Calculated properties

- monoclinic Mo₂STeSe₂ (Pm): r²SCAN+rVV10 average distance from Te to its 3 nearest neighbors 2.827 Å, average distance from Se to its 3 nearest neighbors 2.572 Å